Zn2Cu (P4/nmm)
functional: HSE
density of states within about 0.2 eV of the Fermi level: 0.176 states/eV per atom

MgAu2GeO4 (I-4)
functional: r²SCAN
density of states within about 0.2 eV of the Fermi level: 0.361 states/eV per atom

Zr4Cr (R-3m)
functional: vdW-DF3-opt1
density of states within about 0.2 eV of the Fermi level: 1.104 states/eV per atom

perovskite-type LaRh3B
functional: MGGAC
density of states within about 0.2 eV of the Fermi level: 0.708 states/eV per atom